First-principles data

[DFT (PBEsol)] monoclinic (P21/c) Hf0.5Zr0.5O2 with Lu on 12.5% of the cation sites and Ta on 12.5% of the cation sites, stress-free, one quasi-random Hf12Zr12Lu4Ta4O64 cell (remark: not checked against measurements): ε∞ (mean) = 5.17
[ωB97M-V without VV10//ωB97X-D3(BJ)] gaseous SiBr(NMe2)3, name: bromotris(dimethylamino)silane: μ = 2.56 D